- transition state of the gas-phase reaction Si(CH3)3(N(CH3)2) + SiH(NH2)3 → SiH(CH3)3 + Si(NH2)3(N(CH3)2), singlet path; second reactant: a molecular model of a hydride on nitride; surface modeled: silicon nitride: ωB97X-D3(BJ) Si-N distance (breaking bond) 2.08 Å, Si-N Mayer bond order (breaking bond) 0.52, Si-H distance (breaking bond) 1.90 Å, Si-H Mayer bond order (breaking bond) 0.25, Si-H distance (forming bond) 1.60 Å, Si-H Mayer bond order (forming bond) 0.66
- AlH2(Me-amd) adsorbed on Ru(0001), Me-amd: N,N'-dimethylacetamidinate: rev-vdW-DF2 (remark: this method missed its lab check; some starts fell apart, so it may be short-lived) adsorption energy (negative if bound) -3.61 eV, formation energy (against Al(s), CH4(g), NH3(g) and H2(g)) 0.50 eV
- wurtzite ZnO in P63mc, No. 186, N dopant on an O site paired with a F dopant on an O site, charge +1, spin 1/2, about Cs symmetry, nucleus: O with 4 Zn at 1.93 to 1.98 Å, 3.21 Å from the atom with the most spin, mean of 2 alike: HSE06 hybrid DFT principal ¹⁷O hyperfine value (smallest in size) 0.24 MHz, principal ¹⁷O hyperfine value (middle in size) 0.38 MHz, principal ¹⁷O hyperfine value (largest in size) -4.97 MHz, core-polarization part of the isotropic ¹⁷O hyperfine coupling 1.24 MHz
- a-HfO2 and a-SiO2 between two TiN(001) electrodes (+1.7 O/nm²), added F atom (bonded to 1 Si at 1.63 Å and 1 Ti at 2.23 Å with an angle of 158°; 2.1 Å into the amorphous SiO2 from the electrode's outer plane) at F on O's site (2.1 Å into the amorphous SiO2 from the electrode's outer plane) in a stack: LAK ΔSCF on r2SCAN geometries (remark: atoms' shifts narrowly missed their lab check; one small model of the interface; the oxide's binding energies are probably too high) core-level F 1s binding energy (from the Fermi level, calibrated to one measured line) 687.78 eV
- a Ga dangling bond (backed by two As and one O) near the interface of Al2O3 on Ga-terminated GaAs(001), 0.8 Å into the GaAs from interface 1, the upper cation-terminated (001) face of GaAs against Al2O3, total charge 0, reaction: Ga• + H2O → Ga-OH + H: r2SCAN+rVV10 (remark: one path at one site in one model; the released atom ends up bonded, not free; an end point may not be fully relaxed; the path dips below its start; the products have a lower arrangement; not checked against measurements) reaction energy (final less initial state) 0.29 eV
- capacitor at V = 0 (film: wurtzite AlN (0001), both electrodes: TaC (111) with C termination), 8-cation-layer monodomain film, abrupt interfaces, NaCl-type TaC strained to match: self-consistent HSE06 on r2SCAN+rVV10 geometries (remark: not checked against measurements; a hybrid is unreliable in the metal) out-of-plane electric field in the film (negative if it opposes the polarization) 9.6 MV/cm
- pre-reactive complex for gas-phase ligand exchange between SiH3N(CH3)2 and BCl3 to form SiH2ClN(CH3)2 and BHCl2, calculated as a singlet: PBE0-D3(BJ)//ωB97X-D3(BJ) (remark: not checked against measurements) enthalpy at 298 K relative to the separated reactants -102.4 kJ/mol
- splitting of chemisorbed SiHCl2 into adsorbed SiCl2 and a hydrogen adatom on Si-terminated TaSi2(10-12): r2SCAN+rVV10//rev-vdW-DF2 (remark: the same calculation in rev-vdW-DF2 missed its lab check) activation barrier from the adsorbed reactant 0.27 eV
- Ce-alloyed SrTiO3 perovskite with 1 Ce on the Ti sublattice per 8 formula units, stress-free, space group R3, pseudocubic axes a ≤ b ≤ c: DFT (PBEsol) (remark: not checked against measurements; omits the quantum motion that keeps real SrTiO3 non-polar; includes local shifts around the defects) mean polar displacement of Ti along a 0.106 Å, mean polar displacement of Ti along b 0.106 Å, mean polar displacement of Ti along c 0.106 Å
- LiAl in Fd-3m, No. 227, vacant Li site: DFT (PBEsol) (remark: the same calculation in r2SCAN missed its lab check on diffusion in compounds) migration barrier 0.13 eV
- SiCl4 adsorbed on α-cristobalite SiO2(101) with 2.4 OSiMe3 and 2.4 OH per nm², coverage 0.61 per nm², intact: r2SCAN+rVV10 (remark: distant slab atoms move, so it may depend on the cell's size; one of several forms of this termination) net Bader charge on the adsorbate 0.00 e, vacuum level shift on adsorption 0.07 eV
- bare RuAl(110) surface, C atom (in C2H5N; bonded to 3 H and N) of reacted Ta(NMe2)5 (split into C8H24N4Ta (on Al and Ru), C2H5N (on Al and Ru) and H (on Ru)), 1.00 nm⁻² coverage: r2SCAN+rVV10 (remark: other products may be lower) shortest bond length C-H 1.09 Å, longest bond length C-H 1.12 Å, bond length C-N 1.46 Å, height above the adsorbate-free surface's top heavy atom 2.5 Å
- germanium-doped Hf0.5Zr0.5O2, antipolar orthorhombic phase (Pbca), dopant concentration 6.25% of cation sites, polar-phase (001) in-plane lattice, ε_∥ = +1%, this phase in its lowest-energy epitaxial orientation, single quasirandom Hf15Zr15Ge2O64 supercell: DFT (PBEsol) (remark: not checked against measurements) energy relative to the polar Pca21 film 20.4 meV per formula unit
- bare Cu(111) vs. a-HfO2 (6.7 OH/nm²), initial uptake of (cyclopentadienyl)tris(dimethylamido)hafnium after the inhibitor methanethiol (100 Pa; a full layer wherever it stays), at 10 Pa precursor: transition-state theory on rev-vdW-DF2//r2SCAN+rVV10 (no better than guessing on published processes) (remark: this method missed its lab check on sticking probabilities; first steps on ideal surfaces, not a film's selectivity; one patch of a glass that a learned potential made; the limits are for a further step that takes 1 s or no time; this approach missed its lab check on selectivity; uptake on HfO2 may be too low) lower limit of log10 of the uptake rate on Cu(111) over that on HfO2 (150 °C) -16.1, upper limit of log10 of the uptake rate on Cu(111) over that on HfO2 (150 °C) -1.9
- a-SiCN:H with 39 at.% H (modeled as Si36N22C28H54), reaction Si-CH3 + CH3OH → Si-OCH3 + CH4 of one molecule with one Si-CH3 bond, 1.86 Å bond selected for a low-energy activated complex, first shell of 2 N and 2 C for the attacked Si, 3 H and 1 Si for the leaving C, Si–C–neighbor angles 110°, 111°, 112°: transition-state theory on r2SCAN+rVV10 (remark: not checked against measurements; the glass is a bond-switching model; may be several orders of magnitude too high; no tunnelling or back reaction) log10 of the rate constant in s⁻¹ (once the molecule is beside the bond, 25 °C) -15.1, log10 of the rate per bond in s⁻¹ (in equilibrium with the gas at 1 bar, 25 °C) -15.8
- 2H-WSe2, K dopant on a W site, dopant-favourable growth limit, (Δμ_K, Δμ_W) = (-2.35, -1.76) eV with respect to the elements: r2SCAN+rVV10 with HSE06 band edges (remark: not checked against measurements) formation energy with Fermi level at valence band top (charge -1) 6.53 eV, formation energy with Fermi level at valence band top (charge -2) 7.42 eV, formation energy with Fermi level at valence band top (charge -3) 9.00 eV, formation energy with Fermi level in mid gap 5.78 eV
- cubic In2O3, H interstitial paired with a vacant In site, charge -1, spin 1/2, on the In site with 6 O at a mean 2.19 Å, about C1 symmetry, nucleus: In with 6 O at 2.06 to 2.29 Å, 2.29 Å from the atom with the most spin: HSE06 hybrid DFT (remark: this charge is never the stable one; the sign means little, as η is near 1) quadrupole coupling eQVzz/h of ¹¹⁵In 199 MHz, field-gradient asymmetry η 0.96
- reaction CoCl2(NH3)(g) → CoCl2(g) + NH3(g): B2GP-PLYP-D3(BJ)//ωB97X-D3(BJ) (remark: not checked against measurements) bond dissociation energy at 0 K 1.10 eV
- amorphous InGaZnO_x (In/Ga/Zn molar ratio 2/1/1), In atom (with a share of the trapped electrons; neighbours O at 2.05, 2.13, 2.23 and 2.33 Å; nearest metal In at 2.72 Å; 5.37 Å from the defect) at interstitial H (charge -1; as a hydroxyl; nearest metals Zn at 2.5 Å, Zn at 2.6 Å, Ga at 2.7 Å, In at 2.8 Å and Ga at 3.0 Å): LAK on r2SCAN geometries (remark: such values missed their lab check, which had only other elements; a learned potential made the glass; the structure isn't a minimum in HSE06; metals trap two of the electrons, and in HSE06 such forms are almost never as stable as charge +1; includes a lasting rearrangement of the glass) quadrupole coupling C_Q of ¹¹⁵In -215 MHz, field-gradient asymmetry η 0.70
- amorphous InGaZnO4 (cooled at 3 K/ps), Ga atom (with a share of the trapped electrons; neighbours O at 1.89, 1.89 and 1.99 Å; nearest metal Zn at 2.50 Å; 1.43 Å from the defect) at an O vacancy holding one H (charge -1; as H on metal; the missing O was bonded to 2 Ga and 1 Zn; nearest metals Zn at 1.4 Å, Ga at 1.4 Å, Ga at 2.0 Å, Zn at 3.4 Å and Zn at 3.7 Å): r2SCAN ΔSCF (remark: not checked against measurements; a learned potential made the glass; it may ionize in a larger cell; metals trap two of the electrons, and in HSE06 such forms are almost never as stable as charge +1; without the cell's charged background, about 0.2 eV higher per unit of positive charge) core-level Ga 2p binding-energy shift (relative to its element's mean in the defect-free film) -0.83 eV
- bare θ-TaN(0001), ending in Ta: r2SCAN ΔSCF on r2SCAN+rVV10 geometries (remark: its lab check passed, but had no case like this) core-level N 1s binding energy (interior line, in the bulk, from the Fermi level, calibrated to one measured line) 397.90 eV
- polar orthorhombic ZrO2, Pb dopant on a Zr site: r2SCAN with HSE06 band edges (remark: spin-orbit coupling matters here, and is left out; the host's gap may be too narrow; the carriers probably lie mostly on the host's atoms) transition level above valence band (0/-2) 2.95 eV, transition level below conduction band (0/-2) 2.55 eV
- epsilon-Au3In, top surface (011), transport within that plane at right angles to [100], monocrystalline, completely diffuse boundary scattering, cell chosen with a < b: r2SCAN + a Boltzmann size-effect model (remark: not checked against measurements; its bulk resistivity comes from a calculation that missed its lab check) square-wire resistivity at 295 K (5 nm wide) 30.8 μΩ cm, square-wire resistivity at 295 K (10 nm wide) 21.7 μΩ cm, square-wire resistivity at 295 K (20 nm wide) 16.9 μΩ cm
- GeF + I⁺ + 2e⁻ channel in the electron ionization of gas-phase GeFI: PBE0-D3(BJ)//ωB97X-D3(BJ) (remark: not checked against measurements) thermochemical threshold energy at 0 K 13.30 eV
- F⁻-promoted Si–O bond hydrolysis of the SiO2 cluster model Si(OH)2F-OSiH3 in water, microsolvated by 3 extra waters, 1 mol/L etchant, associative route: PBE0-D3(BJ)/SMD//B3LYP-D4 (remark: this method missed its lab check) Gibbs energy of the reactant complex relative to the separated reactants (25 °C) -6.1 kJ/mol, Gibbs energy of the first transition state relative to the separated reactants (Si-O forms, 25 °C) 33.1 kJ/mol, Gibbs energy of the first intermediate relative to the separated reactants (adduct, 25 °C) 30.9 kJ/mol, Gibbs energy of the second intermediate relative to the separated reactants (adduct, 25 °C) 36.1 kJ/mol, Gibbs energy of the third transition state relative to the separated reactants (Si-O breaks and H transfer, 25 °C) 42.3 kJ/mol, Gibbs energy of the product complex relative to the separated reactants (25 °C) 7.7 kJ/mol
- pristine Mo(110), reaction C4H9S* → C4H9* + S* at a full inhibitor layer of butanethiol (bound by BuSH → C4H9S* + ½ H2; 5.9 per nm²), cell footprint 1.54 nm²: r2SCAN+rVV10 (remark: this method missed its lab check on layers' densities and losses; a structure isn't fully relaxed) activation barrier 0.89 eV
- amorphous Al2O3 with 7.2 OH per nm², C atom (bonded to H and 2 O) of intact adsorbed HCOOH, coverage 0.90 per nm²: r2SCAN on r2SCAN+rVV10 geometries (remark: one small patch, and a learned potential made the glass; the surface is metastable, as it has a lower form; at best metastable, as a reacted form is lower; less sure, as electrons probably drifted into a level that the hole pulls down) Bader charge of C (with the core hole, counting its charge) 0.53 e, adsorbate's gain of Bader electrons with the core hole (which overstates the charge transfer) 0.42
- ZrO2, antipolar o-phase (Pbca), La on 6.25% of cation sites, 1.56% of O sites vacant for charge compensation and another 1.56% of O sites vacant without compensation, fully relaxed, single Zr30La2O62 SQS: DFT-LDA (remark: not checked against measurements) energy relative to the polar Pca21 phase -9.0 meV per formula unit
- the reaction cyclo[CH(O)CHCHCHCHCH]* + O* → cyclo[CCHCH(O)CHCHCH]* + OH* on Rh(211): RPBE//rev-vdW-DF2 (remark: not checked against measurements) reaction energy (each species adsorbed separately) 0.50 eV
- gaseous TiCl2(OH), name: dichloro(hydroxo)titanium: binary-encounter-Bethe (BEB) theory on Hartree-Fock orbitals with an ωB97M-V threshold (remark: not checked against measurements; Hartree-Fock's electronic state may differ from DFT's) electron-impact ionization rate coefficient (Maxwellian electrons, kT = 2 eV) 3.6e-16 m³/s, electron-impact ionization rate coefficient (Maxwellian electrons, kT = 3 eV) 2.7e-15 m³/s, electron-impact ionization rate coefficient (Maxwellian electrons, kT = 5 eV) 1.7e-14 m³/s, electron-impact ionization rate coefficient (Maxwellian electrons, kT = 10 eV) 8.4e-14 m³/s
- atomic H adsorbed on fluorinated hexagonal La2O3(0001), with 15.0 F per nm², adsorbate density 0.83 nm^-2: ωB97M-V//r2SCAN+rVV10 (remark: not checked against measurements; one of several forms of this termination; the surface is metastable, as it has a lower form) adsorption energy (negative if bound) -0.27 eV, adsorption energy (against half a free H2 molecule) 2.08 eV
- amorphous HfO2 with 6.7 OH groups/nm², surface Hf atom (bonded to 6 O, and to 2 O of the adsorbate; 3.1 Å below the adsorbate-free surface's top heavy atom) beside reacted tBuCOOH (split into C5H9O2 (on Hf) and H (on O)), 0.84 nm⁻² coverage: r2SCAN on r2SCAN+rVV10 geometries (remark: one small patch, and a learned potential made the glass; other products may be lower) Bader charge of Hf (ground state) 2.67 e, Bader charge of Hf (with the core hole, counting its charge) 2.81 e